Computed values

According to r2SCAN+D3(BJ), ordered Sb2Te2.75S0.25 [Pm] has a mean atomic volume of 33 A^3/atom.
According to r2SCAN, In4AuNiCa2 [Amm2] has a mean atomic volume of 23 A^3/atom.